Calculated properties

Calculations on Ta5Si3B (P63/mcm, #193) with r2SCAN yield a mean Bader charge on tantalum atoms of 1.03 e, a mean Bader charge on silicon atoms of -1.24 e and a mean Bader charge on boron atoms of -1.45 e. Calculations on CaZnOS (P63mc) with r2SCAN yield an EFG Vzz (Ca) of 4.94 ×10²¹ V/m², a Ca quadrupolar asymmetry parameter ηQ of 0.00, a magnitude of the Ca quadrupole coupling constant of 4.87 MHz, a highest pure quadrupole resonance frequency of calcium of 1.04 MHz, an EFG Vzz (Zn) of -6.11 ×10²¹ V/m² and a Zn quadrupolar asymmetry parameter ηQ of 0.00.